YAuZn4 in Cmcm by r²SCAN => ω_p 4.97 eV, Fermi-surface rms average of v_F 5.93 ×10⁵ m/s, product of resistivity and mean free path 12.7 ×10⁻¹⁶ Ω m², min. plasma freq. 4.12 eV, ħω_p (max) 6.14 eV, ρλ product along the best axis 8.72 ×10⁻¹⁶ Ω m²
Mg3Ir2Ga7 in C2/c by r²SCAN => ω_p 3.22 eV, Fermi-surface rms average of v_F 4.42 ×10⁵ m/s, product of resistivity and mean free path 22.8 ×10⁻¹⁶ Ω m², min. plasma freq. 2.00 eV, ħω_p (max) 3.87 eV, ρλ product along the best axis 16.8 ×10⁻¹⁶ Ω m²
Ni5Rh2Pt2 in C2/m by r²SCAN => ω_p 5.08 eV, Fermi-surface rms average of v_F 3.63 ×10⁵ m/s, product of resistivity and mean free path 8.86 ×10⁻¹⁶ Ω m², min. plasma freq. 4.72 eV, ħω_p (max) 5.40 eV, ρλ product along the best axis 8.00 ×10⁻¹⁶ Ω m²
Zr4Cu3Zn in P4/mmm by r²SCAN => ω_p 3.15 eV, Fermi-surface rms average of v_F 3.52 ×10⁵ m/s, product of resistivity and mean free path 19.1 ×10⁻¹⁶ Ω m², min. plasma freq. 3.10 eV, ħω_p (max) 3.23 eV, ρλ product along the best axis 18.2 ×10⁻¹⁶ Ω m²
La4Zn2GaAl in R-3m by r²SCAN => ω_p 2.75 eV, Fermi-surface rms average of v_F 2.98 ×10⁵ m/s, product of resistivity and mean free path 23.5 ×10⁻¹⁶ Ω m², min. plasma freq. 2.52 eV, ħω_p (max) 2.85 eV, ρλ product along the best axis 21.9 ×10⁻¹⁶ Ω m²
MgPd4Sb in C2/m by r²SCAN => ω_p 5.62 eV, Fermi-surface rms average of v_F 6.71 ×10⁵ m/s, product of resistivity and mean free path 11.2 ×10⁻¹⁶ Ω m², min. plasma freq. 4.80 eV, ħω_p (max) 6.45 eV, ρλ product along the best axis 8.96 ×10⁻¹⁶ Ω m²
Li12Mg3Si4 in I-43d by r²SCAN => ω_p 1.40 eV, Fermi-surface rms average of v_F 3.77 ×10⁵ m/s, product of resistivity and mean free path 106 ×10⁻¹⁶ Ω m²
ZrNiPdAl in P-3m1 by r²SCAN => ω_p 4.23 eV, Fermi-surface rms average of v_F 4.14 ×10⁵ m/s, product of resistivity and mean free path 12.2 ×10⁻¹⁶ Ω m², min. plasma freq. 3.38 eV, ħω_p (max) 4.59 eV, ρλ product along the best axis 10.7 ×10⁻¹⁶ Ω m²